{"compound": "InAlN (In content 18.75%)/AlN, (0001) orientation, at the in-plane lattice constant of AlN", "method": "HSE06 + SOC", "conduction band step from In₀.₁₈₇₅Al₀.₈₁₂₅N to AlN [eV]": 1.285, "calculated Eg(In₀.₁₈₇₅Al₀.₈₁₂₅N) [eV]": 3.609, "calculated Eg(AlN) [eV]": 5.636}